An O atom (neighbours Ga at 1.74 Å (which has 3 O), Zn at 1.95 Å (4 O), Zn at 2.00 Å (4 O); 3.03 Å from the defect) at an O vacancy (charge +2; the missing O was bonded to 1 In, 1 Ga and 1 Zn; nearest metals Zn at 2.2 Å, Ga at 2.5 Å, In at 2.7 Å, Ga at 3.2 Å and In at 3.4 Å) in a-InGaZnO4 model prepared by cooling at 3 K/ps was studied in LAK with a full core hole on r²SCAN geometries (remark: such values missed their lab check; a learned potential made the glass), where its O K-edge NEXAFS onset shift referenced to the same atom without the defect equals -1.43 eV and its centre-of-gravity shift of the O K-edge absorption spectrum with respect to the same atom in the defect-free cell equals -0.18 eV.